Calculated properties

HfTa2N5 (space group #63) was studied in r²SCAN, where its heat of formation equals -1.22 eV atom⁻¹. Within r2SCAN+rVV10, LiIn2AsSe2 (space group #119) is found to have a mean atomic volume of 26.5 Å³/atom. Within r²SCAN, Ti8CN7 (space group #225) is found to have a mean atomic volume of 9.6 Å³/atom. Within RPA, on RPBE's structures, a (01-12) slab of Sc4Ti3WN8 (space group #166) is found to have a CO adsorption energy (RPA) of -1.09 eV.